{"compound": "Cs3TiOF5", "space_group": "I4mm", "method": "r²SCAN", "2p-projected electron count per F site in the occupied bands": 5.7, "occupied F 2p band center relative to the valence band maximum [eV]": -2.32}
{"compound": "HfNiIrZn", "space_group": "I-4m2", "method": "r²SCAN", "3d-projected electron count per Zn site in the occupied bands": 9.9, "occupied Zn 3d band center relative to the Fermi level [eV]": -7.43}